First-principles data

Q: What does ωB97M-V without VV10//ωB97X-D3(BJ) give for gaseous BH(OEt) (name: ethoxohydridoboron)?
A: The net dipole moment is 1.95 D.

Q: What does r²SCAN ΔSCF give for an O atom (neighbours Ga at 1.83 Å (which has 4 O), Zn at 1.98 Å (4 O), In at 2.09 Å (5 O)) in a-InGaZnO$_4$ at a low density of 4.75 g/cm³ (pristine structure from quench run 7) (remark: not checked against measurements; a learned potential made the glass)?
A: The O 1s binding energy relative to the average for oxygen in the defect-free film is -0.07 eV.

Q: What does r²SCAN + a Boltzmann size-effect model give for fluorite-type In$_2$Pt ((110)-oriented single crystal, current in the (110) plane at 90° to [1$\bar{1}$0], completely diffuse boundary scattering at the surfaces) (remark: not checked against measurements; its bulk resistivity comes from a calculation that missed its lab check)?
A: The ρ(295 K) of a square wire, w = h = 5 nm is 23.8 μΩ·cm, the ρ(295 K) of a square wire, w = h = 10 nm is 15.0 μΩ·cm and the ρ(295 K) of a square wire, w = h = 20 nm is 10.4 μΩ·cm.

Q: What does r²SCAN + transition-state theory give for interstitial H in amorphous In-Ga oxide (In:Ga = 2:1) (mean over sites) (remark: a learned potential made the glass; not checked against measurements; in r2SCAN it would probably ionise first at some sites)?
A: The log10 k$_{hop}$(100 °C) in s⁻¹, minimum-E$_a$ H migration between metal cations, defect charge -1 is 2.5, the log10 k$_{hop}$(250 °C) in s⁻¹, minimum-E$_a$ H migration between metal cations, defect charge -1 is 5.6 and the log10 k$_{hop}$(400 °C) in s⁻¹, minimum-E$_a$ H migration between metal cations, defect charge -1 is 7.1.

Task: estimate the LAK on r²SCAN geometries result for Si-site-doped SiGe (F-43m) with 7.3×10²⁰ In atoms per cm³ (3.12% of that sublattice) (ordered alloy supercell, periodic charge-neutral doping, pristine r2SCAN lattice constants, SOC not included) (remark: not checked against measurements).
Answer: Fermi level position below the valence band maximum of the undoped host at the same hole concentration with a jellium background 0.289 eV

Task: estimate the ωB97M-V//ωB97X-D3(BJ) result for the gas-phase dissociative ionization e⁻ + IrCp(N2) → IrCp + N2⁺ + 2 e⁻ (remark: not checked against measurements).
Answer: reaction threshold energy from thermochemistry at 0 K 17.33 eV

Task: estimate the PBE0-D3(BJ)//ωB97X-D3(BJ) result for gaseous W(NMe2) (name: (dimethylamido)tungsten).
Answer: ΔE(quartet → sextet) excluding zero-point energy 0.13 eV

Task: estimate the rev-vdW-DF2 result for the reaction Ru(EtCp)(dmpd)* → Ru(cyclo[C(CHCH3)CHCHCHCH])(dmpd)* + H* on Ru(0001) precovered with 5.0 H per nm² (1.59 nm² cell, dmpd: 2,4-dimethylpentadienyl) (remark: the search may have missed a lower arrangement of the layer).
Answer: breaking C-H bond distance at the TS 1.45 Å, transition-state imaginary-mode wavenumber with immobile slab atoms, sign dropped 861 cm-1, q$_{ads}$(TS), net Bader charge -0.06 e and zero-point vibrational energy correction to the forward reaction barrier -0.15 eV